{"compound": "Cs2CuCrF6", "space_group": "#139", "method": "PBE+U", "largest spin moment on one atom [μB]": 2.930}
{"compound": "Li2TaOF5", "space_group": "#144", "method": "GGA-PBE", "volume [Å³ per atom]": 11.3}